Calculated properties

Within PBE, the (11-20) surface plane of ordered Cd0.5Zn0.5Te [#160] (9.0 Å thick film) is found to have an EA of 3.8 eV. Within PBE+D3(BJ), a two-dimensional (2D) nanosheet of 1T-platinum diselenide (1-layer slab) is found to have an EA of 4.3 eV. The (001) surface plane of CaI2 (calcium iodide) [#58] (6.8 Å thick film) was studied in PBEsol+D3(BJ), where its EA equals 2.3 eV. Within PBE, the (100) surface plane of CCsNS [#62] (12.3 Å thick film) is found to have an EA of 1.4 eV. A sheet of Sn3Ge5S4Se4 [Pm] (1 layer) was studied in LDA (remark: doubtful), where its EA equals 4.2 eV. Within rev-vdW-DF2, a two-dimensional (2D) nanosheet of MoSeTe [#6] (1-layer slab) (remark: doubtful) is found to have an EA of 5.0 eV. Within PBEsol, the (110) surface plane of ordered Si0.5Ge0.5O2 [#109] (6.5 Å thick film) is found to have an EA of 5.5 eV. Within HSE06@PBE, a two-dimensional (2D) nanosheet of MoSSe [#186] (2L) (remark: doubtful) is found to have an EA of 3.2 eV. Within HSE06+D3(BJ), the (110) surface plane of zinc-blende mercury selenide [#216] (19.9 Å thick film) is found to have an EA of 5.3 eV. The (11-20) surface plane of InP2Y [#166] (4.0 Å thick film) was studied in PBE, where its EA equals 3.7 eV. The (110) surface plane of zinc-blende cadmium sulfide (8.2 Å thick film) was studied in HSE06, where its EA equals 3.9 eV. Experiment gives CdS (P63mc) an electron affinity of 4.5 eV. The (010) surface plane of ordered AlP0.5As0.25Sb0.25 [#8] (10.1 Å thick film) was studied in PBE, where its EA equals 4.5 eV.